Relaxed structures from a DFT study of ZrCp(NMe2)3 adsorbed on bare Ru(0001)

They can include metastable forms and reference structures, such as a clean host or a free molecule. Learned potentials proposed many of the starting structures, and made any amorphous part.

A slab (C11H23N3Ru64Zr), relaxed in r2SCAN+rVV10 with the first 32 atoms held:
102
Lattice="10.788 0 0 -5.394 9.3427 0 0 0 30" pbc="T T F"
Ru 0 1.557 5
Ru 2.697 1.557 5
Ru 5.394 1.557 5
Ru 8.091 1.557 5
Ru -1.349 3.893 5
Ru 1.349 3.893 5
Ru 4.045 3.893 5
Ru 6.743 3.893 5
Ru -2.697 6.229 5
Ru 0 6.229 5
Ru 2.697 6.229 5
Ru 5.394 6.229 5
Ru -4.045 8.564 5
Ru -1.349 8.564 5
Ru 1.349 8.564 5
Ru 4.045 8.564 5
Ru 1.349 0.779 7.126
Ru 4.045 0.779 7.126
Ru 6.743 0.779 7.126
Ru 9.44 0.779 7.126
Ru 0 3.114 7.126
Ru 2.697 3.114 7.126
Ru 5.394 3.114 7.126
Ru 8.091 3.114 7.126
Ru -1.349 5.45 7.126
Ru 1.349 5.45 7.126
Ru 4.045 5.45 7.126
Ru 6.743 5.45 7.126
Ru -2.697 7.786 7.126
Ru 0 7.786 7.126
Ru 2.697 7.786 7.126
Ru 5.394 7.786 7.126
Ru 0.005 1.553 9.243
Ru 2.705 1.569 9.238
Ru 5.401 1.557 9.23
Ru 8.09 1.558 9.25
Ru -1.339 3.897 9.239
Ru 1.362 3.893 9.246
Ru -2.695 6.229 9.241
Ru 2.709 6.22 9.225
Ru -4.04 8.564 9.23
Ru -1.337 8.559 9.225
Ru 1.348 8.557 9.228
Ru 4.057 8.565 9.225
Ru 4.068 3.899 9.264
Ru 6.732 3.9 9.27
Ru 0.008 6.224 9.26
Ru 5.406 6.214 9.263
Ru 2.719 7.808 11.243
Ru 1.31 0.776 11.28
Ru 9.474 0.78 11.277
Ru 0.009 3.105 11.278
Ru 2.656 3.101 11.281
Ru 8.134 3.103 11.273
Ru 1.33 5.446 11.274
Ru -1.314 5.465 11.264
Ru -2.701 7.805 11.263
Ru -0.004 7.788 11.296
Ru 5.42 7.826 11.274
Ru 3.992 0.798 11.369
Ru 6.764 0.771 11.351
Ru 3.976 5.504 11.413
Ru 6.84 5.479 11.437
Ru 5.415 3.114 11.46
C 4.359 0.064 13.42
C 6.483 1.097 13.424
C 4.133 1.474 13.444
C 0.403 9.165 13.368
C 5.444 2.186 13.478
H 2.889 7.823 13.471
H 1.453 5.571 13.635
N 3.575 5.802 13.582
H 7.945 3.391 13.692
N 7.295 5.42 13.652
H -1.545 4.576 13.816
Zr 5.338 4.602 13.757
H 4.6 7.636 13.846
H 0.839 8.252 13.761
H -1.737 8.684 13.796
H 3.233 1.906 13.867
H 2.377 4.087 13.899
H 7.415 1.202 13.97
H -2.041 6.872 14.025
C 3.617 7.185 14.025
H -3.707 7.498 13.957
C 8.205 4.369 14.123
C 2.374 5.161 14.106
C -3.085 6.663 14.293
H 5.591 2.69 14.472
H 3.36 7.271 15.09
H 8.168 4.284 15.22
H 2.293 5.317 15.192
H -3.136 6.579 15.388
N 5.105 4.278 15.844
H 5.413 6.368 15.924
H 4.713 2.243 16.213
C 5.182 5.521 16.582
C 4.795 3.193 16.746
H 4.235 5.763 17.096
H 3.837 3.36 17.267
H 5.969 5.498 17.353
H 5.562 3.076 17.528

A slab (C11H23N3Ru64Zr), relaxed in r2SCAN+rVV10 with the first 32 atoms held:
102
Lattice="10.788 0 0 -5.394 9.3427 0 0 0 30" pbc="T T F"
Ru 0 1.557 5
Ru 2.697 1.557 5
Ru 5.394 1.557 5
Ru 8.091 1.557 5
Ru -1.349 3.893 5
Ru 1.349 3.893 5
Ru 4.045 3.893 5
Ru 6.743 3.893 5
Ru -2.697 6.229 5
Ru 0 6.229 5
Ru 2.697 6.229 5
Ru 5.394 6.229 5
Ru -4.045 8.564 5
Ru -1.349 8.564 5
Ru 1.349 8.564 5
Ru 4.045 8.564 5
Ru 1.349 0.779 7.126
Ru 4.045 0.779 7.126
Ru 6.743 0.779 7.126
Ru 9.44 0.779 7.126
Ru 0 3.114 7.126
Ru 2.697 3.114 7.126
Ru 5.394 3.114 7.126
Ru 8.091 3.114 7.126
Ru -1.349 5.45 7.126
Ru 1.349 5.45 7.126
Ru 4.045 5.45 7.126
Ru 6.743 5.45 7.126
Ru -2.697 7.786 7.126
Ru 0 7.786 7.126
Ru 2.697 7.786 7.126
Ru 5.394 7.786 7.126
Ru 2.706 1.551 9.225
Ru 5.405 1.553 9.242
Ru -1.343 3.878 9.245
Ru 4.047 3.9 9.217
Ru 6.752 3.888 9.247
Ru -2.69 6.226 9.245
Ru 0.012 6.224 9.242
Ru 5.402 6.211 9.24
Ru -4.039 8.566 9.211
Ru -1.347 8.558 9.239
Ru 1.359 8.567 9.238
Ru 4.052 8.567 9.246
Ru 8.116 1.546 9.263
Ru 0.007 1.555 9.276
Ru 1.347 3.875 9.255
Ru 2.708 6.225 9.258
Ru 1.371 0.747 11.304
Ru 6.745 0.76 11.28
Ru 2.701 3.088 11.338
Ru 5.423 3.135 11.334
Ru 8.09 3.127 11.274
Ru -1.377 5.489 11.262
Ru 1.372 5.477 11.284
Ru 4.054 5.477 11.288
Ru 6.782 5.471 11.276
Ru -2.709 7.781 11.282
Ru 0.008 7.761 11.274
Ru 2.681 7.763 11.272
Ru 5.419 7.761 11.271
Ru 4.082 0.738 11.402
Ru 9.419 0.696 11.439
Ru -0.033 3.226 11.414
C 4.978 1.228 13.444
C 5.468 2.62 13.427
C 3.089 2.668 13.42
C 4.313 3.476 13.373
C 3.548 1.253 13.458
N -0.111 3.648 13.578
H 1.635 4.862 13.553
N 9.46 0.308 13.672
Zr 0.442 1.552 13.665
H 4.332 4.507 13.718
H 4.073 7.522 13.758
H 5.682 8.247 13.758
H 5.541 0.403 13.859
H 2.981 0.456 13.927
H 6.384 2.933 13.912
H 8.705 2.938 13.879
H -1.938 4.694 13.884
H 7.64 1.314 13.977
H 0.13 5.716 13.961
H 2.135 8.892 13.985
C 0.678 4.773 14.088
C 4.652 8.38 14.134
H 2.353 3.002 14.156
C -1.439 3.763 14.196
C 8.148 0.406 14.292
H 0.902 4.641 15.158
H 4.677 8.338 15.232
H -1.361 3.761 15.293
H 8.216 0.391 15.39
N 1.14 1.438 15.665
H 3.241 1.546 15.821
H 9.843 1.457 16.035
C 2.355 1.482 16.45
C 0.007 1.411 16.574
H 2.457 0.587 17.084
H 2.359 2.35 17.128
H -0.013 0.499 17.191
H 0.024 2.268 17.267

A slab (C11H23N3Ru64Zr), relaxed in rev-vdW-DF2 with the first 32 atoms held:
102
Lattice="10.8452 0 0 -5.4226 9.3922 0 0 0 30.159" pbc="T T F"
Ru 0 1.565 5.027
Ru 2.711 1.565 5.027
Ru 5.423 1.565 5.027
Ru 8.134 1.565 5.027
Ru -1.356 3.914 5.027
Ru 1.356 3.914 5.027
Ru 4.066 3.914 5.027
Ru 6.779 3.914 5.027
Ru -2.711 6.262 5.027
Ru 0 6.262 5.027
Ru 2.711 6.262 5.027
Ru 5.423 6.262 5.027
Ru -4.066 8.609 5.027
Ru -1.356 8.609 5.027
Ru 1.356 8.609 5.027
Ru 4.066 8.609 5.027
Ru 1.356 0.783 7.164
Ru 4.066 0.783 7.164
Ru 6.779 0.783 7.164
Ru 9.49 0.783 7.164
Ru 0 3.131 7.164
Ru 2.711 3.131 7.164
Ru 5.423 3.131 7.164
Ru 8.134 3.131 7.164
Ru -1.356 5.479 7.164
Ru 1.356 5.479 7.164
Ru 4.066 5.479 7.164
Ru 6.779 5.479 7.164
Ru -2.711 7.827 7.164
Ru 0 7.827 7.164
Ru 2.711 7.827 7.164
Ru 5.423 7.827 7.164
Ru 0.004 1.561 9.29
Ru 2.718 1.579 9.286
Ru 5.428 1.566 9.277
Ru 8.133 1.569 9.296
Ru -1.349 3.918 9.287
Ru 1.369 3.913 9.292
Ru 4.088 3.921 9.313
Ru 6.768 3.921 9.319
Ru 5.433 6.247 9.314
Ru -2.711 6.261 9.29
Ru 0.007 6.26 9.305
Ru 2.723 6.255 9.274
Ru -4.063 8.609 9.276
Ru -1.346 8.604 9.273
Ru 1.356 8.602 9.274
Ru 4.077 8.609 9.273
Ru 1.319 0.78 11.341
Ru 9.52 0.782 11.339
Ru 0.007 3.123 11.339
Ru 2.669 3.121 11.343
Ru 8.178 3.119 11.335
Ru -1.321 5.494 11.326
Ru 1.335 5.476 11.332
Ru -2.72 7.844 11.323
Ru 2.733 7.851 11.305
Ru 5.447 7.866 11.338
Ru 4.012 0.801 11.423
Ru 6.803 0.776 11.401
Ru -0.002 7.833 11.36
Ru 5.443 3.129 11.518
Ru 3.996 5.532 11.483
Ru 6.872 5.506 11.506
C 0.403 9.201 13.43
C 4.385 0.055 13.485
C 6.514 1.092 13.479
C 4.158 1.469 13.508
C 5.472 2.183 13.533
H 2.915 7.836 13.58
N 7.315 5.45 13.734
H 1.461 5.578 13.71
N 3.593 5.804 13.665
H 8.016 3.427 13.771
Zr 5.362 4.603 13.83
H 0.845 8.291 13.844
H 3.251 1.904 13.936
H -1.554 4.652 13.905
H 4.636 7.638 13.948
H -1.745 8.72 13.866
H 7.451 1.2 14.032
H 2.387 4.08 13.966
H -3.795 7.535 14.033
H -2.107 6.939 14.127
C 3.645 7.187 14.13
C 8.251 4.417 14.211
C 2.386 5.16 14.184
C -3.157 6.707 14.382
H 5.629 2.692 14.533
H 3.393 7.257 15.207
H 8.211 4.331 15.316
H 2.304 5.309 15.279
H -3.221 6.621 15.484
N 5.133 4.263 15.927
H 5.434 6.362 16.08
H 4.741 2.204 16.241
C 5.214 5.484 16.711
C 4.829 3.147 16.802
H 4.265 5.7 17.249
H 3.87 3.301 17.341
H 6.014 5.432 17.48
H 5.61 3.007 17.58

A slab (C11H23N3Ru64Zr), relaxed in vdW-DF2 with the first 32 atoms held:
102
Lattice="11.1785 0 0 -5.5893 9.6809 0 0 0 31.086" pbc="T T F"
Ru 0 1.613 5.181
Ru 2.795 1.613 5.181
Ru 5.589 1.613 5.181
Ru 8.384 1.613 5.181
Ru -1.398 4.034 5.181
Ru 1.398 4.034 5.181
Ru 4.191 4.034 5.181
Ru 6.987 4.034 5.181
Ru -2.795 6.455 5.181
Ru 0 6.455 5.181
Ru 2.795 6.455 5.181
Ru 5.589 6.455 5.181
Ru -4.191 8.874 5.181
Ru -1.398 8.874 5.181
Ru 1.398 8.874 5.181
Ru 4.191 8.874 5.181
Ru 1.398 0.807 7.384
Ru 4.191 0.807 7.384
Ru 6.987 0.807 7.384
Ru 9.782 0.807 7.384
Ru 0 3.227 7.384
Ru 2.795 3.227 7.384
Ru 5.589 3.227 7.384
Ru 8.384 3.227 7.384
Ru -1.398 5.647 7.384
Ru 1.398 5.647 7.384
Ru 4.191 5.647 7.384
Ru 6.987 5.647 7.384
Ru -2.795 8.068 7.384
Ru 0 8.068 7.384
Ru 2.795 8.068 7.384
Ru 5.589 8.068 7.384
Ru 0.006 1.611 9.572
Ru 2.813 1.621 9.583
Ru 5.591 1.616 9.569
Ru 8.379 1.616 9.582
Ru -1.391 4.036 9.567
Ru 1.411 4.033 9.569
Ru 4.223 4.044 9.613
Ru 6.968 4.045 9.616
Ru 0.006 6.449 9.586
Ru 2.812 6.447 9.562
Ru 5.599 6.433 9.609
Ru -2.797 6.451 9.573
Ru -4.187 8.876 9.555
Ru -1.389 8.876 9.556
Ru 1.399 8.873 9.553
Ru 4.203 8.875 9.551
Ru 2.815 8.096 11.636
Ru 1.368 0.801 11.685
Ru 9.815 0.802 11.68
Ru 0.006 3.223 11.683
Ru 2.749 3.22 11.681
Ru 8.437 3.219 11.671
Ru -1.364 5.65 11.666
Ru 1.375 5.645 11.664
Ru 0.004 8.045 11.668
Ru -2.805 8.092 11.654
Ru 5.604 8.114 11.676
Ru 4.139 0.812 11.806
Ru 7.026 0.801 11.761
Ru 5.612 3.244 11.926
Ru 4.107 5.707 11.87
Ru 7.085 5.688 11.876
C 4.706 0.078 14.026
C 6.758 1.223 13.953
C 4.383 1.463 14
C 5.657 2.262 13.993
C 0.561 9.609 14.001
N 3.734 5.944 14.195
Zr 5.546 4.755 14.306
N 7.469 5.732 14.273
H 3 7.954 14.257
H 1.061 8.7 14.294
H -1.55 8.978 14.339
H 7.73 1.422 14.386
H 3.453 1.858 14.386
H 8.384 3.8 14.439
H 1.605 5.704 14.352
H 2.525 4.206 14.479
H -1.655 5.141 14.456
H -2.5 7.441 14.538
H -4.233 7.786 14.521
H 4.732 7.81 14.485
C 3.78 7.332 14.718
C -2.649 4.822 14.799
C 2.533 5.264 14.75
C -3.48 7.074 14.856
H 5.786 2.783 14.97
H 2.519 5.349 15.845
H 3.624 7.344 15.805
H -2.661 4.816 15.898
H -3.478 7.031 15.954
N 5.354 4.393 16.444
H 4.94 2.319 16.711
H 5.664 6.487 16.716
C 5.048 3.233 17.297
C 5.46 5.587 17.301
H 4.107 3.382 17.851
H 4.531 5.768 17.866
H 5.836 3.063 18.048
H 6.272 5.487 18.039
